| Compound | Symmetry | System | Method | Remark | Surface energy [J/m2] | experiment |
|---|---|---|---|---|---|---|
| Pt2Si | I4/mmm | (100) surface, 7.9 Å film | DFT (PBE) | doubtful: it includes the strain energy of another functional's geometry | 1.6 | - |
| CoNaRb2F6(110) surface | Fm-3m, no. 225 | 6.1 Å thick | DFT (r2SCAN) | - | 0.4 | - |
| Co | Fm-3m | (001) surface, 12.2 Å film | MACE-MPA-0 (machine-learned potential) | - | 2.6 | Co (Fm-3m): mean surface energy 2.282 J/m² (high temperature, near melting point) |
| Ni2Ge(010) surface | Pnma, no. 62 | 5.8 Å thick | DFT (PBE) | - | 1.5 | - |
| Al2NP(11-20) surface | R3m, no. 160 | 3.4 Å thick | PET-OMat-S+D3(BJ) (machine-learned potential) | - | 0.7 | - |
| Ti2VCN2 | Immm | (010) surface, 6.2 Å film | DFT (PBEsol) | - | 1.5 | - |
| ZnSiO3 | C2/m | (100) surface, 11.8 Å film | DFT-LDA | - | 2.0 | - |
| Al(001) surface | Fm-3m, no. 225 | 10.0 Å thick | DFT (PBEsol) | - | 1.1 | Al (Fm-3m): mean surface energy 0.98 J/m² |
| TaAsP | C2/m | (010) surface, 8.3 Å film | DFT (PBEsol) | - | 2.0 | - |
| RuMo(110) surface | Pm-3m, no. 221 | 8.8 Å thick | DFT (PBE) | doubtful: the cells may differ in a second way, such as a distortion that only some of them made, so their differences needn't come from the stated change | 1.5 | - |
| α-quartz SiO2(0001) surface | - | 7.3 Å thick | DFT (PBE) | - | 2.2 | SiO2 (quartz, P3121): mean surface energy 0.78 J/m² (powder) |
| Al2Co(11-20) surface | P-3m1, no. 164 | 6.9 Å thick | CHGNet 0.3.0 (machine-learned potential) | - | 1.3 | - |
| PtSeTe | P3m1 | (11-20) surface, 9.8 Å film | PET-OMat-S (machine-learned potential) | - | 0.8 | - |
| Si4CGe3(010) surface | Cm, no. 8 | 9.2 Å thick | DFT-LDA | - | 1.1 | - |
| K2TiF6 | P-3m1 | (10-10) surface, 15.1 Å film | DFT (PBE) | - | 0.2 | - |
| MoWSi4(100) surface | C2/m, no. 12 | 3.9 Å thick | optB88-vdW | doubtful: it includes the strain energy of another functional's geometry | 2.3 | - |
| WVCN(11-20) surface | R3m, no. 160 | 7.5 Å thick | r²SCAN+rVV10 | doubtful: it includes the strain energy of another functional's geometry | 2.7 | - |
| TiHf2C3(010) surface | Cmmm, no. 65 | 13.5 Å thick | DFT (PBE) | doubtful: it includes the strain energy of another functional's geometry | 1.8 | - |
| Fe | Fm-3m | (110) surface, 3.6 Å film | PET-OMat-S (machine-learned potential) | - | 2.6 | Fe (phase not stated): mean surface energy 2.1 J/m² (generally measured just below melting point) |
| NiAs-type LaI(11-20) surface | - | 9.9 Å thick | PET-OMat-S (machine-learned potential) | - | 0.5 | - |
| MgGeN2(11-20) surface | P3m1, no. 156 | 6.4 Å thick | PBEsol+D3 | - | 1.5 | - |
| NiPd(11-20) surface | R-3m, no. 166 | 5.4 Å thick | DFT (PBE) | - | 1.7 | - |
| Al3Ga2ScN6(010) surface | C2/m, no. 12 | 13.4 Å thick | DFT (r2SCAN) | - | 3.0 | - |
| Ag2Na2OTe | Cmm2 | (100) surface, 8.2 Å film | DFT (PBE) | - | 0.1 | - |
| epsilon-TaN(10-10) surface | P-62m, no. 189 | 11.9 Å thick | DFT (PBE) | doubtful: it includes the strain energy of another functional's geometry | 2.8 | - |
| AlInPAs(010) surface | Cc, no. 9 | 8.2 Å thick | DFT (PBEsol) | - | 0.7 | - |
| HfCu2P2(0001) surface | P-3m1, no. 164 | 18.2 Å thick | DFT (PBEsol) | - | 0.8 | - |
| HfTi2CN2(010) surface | Imm2, no. 44 | 6.5 Å thick | PET-OMat-S (machine-learned potential) | - | 1.3 | - |
| pyrite-type SiP2(001) surface | Pa-3, no. 205 | 5.7 Å thick | DFT (r2SCAN) | doubtful: it includes the strain energy of another functional's geometry | 0.5 | - |
| galena (PbS) | - | (110) facet, 16.7 Å thick | DFT (PBEsol) | - | 0.4 | - |
| 4H-Ag(0001) surface | P6_3/mmc, no. 194 | 12.1 Å thick | EAM (force field) | - | 0.6 | Ag (Fm-3m): mean surface energy 1.14 J/m² (crystal-vapor) |
| Al2Ga3P5(11-20) surface | R3m, no. 160 | 5.8 Å thick | DFT (PBE) | - | 0.9 | - |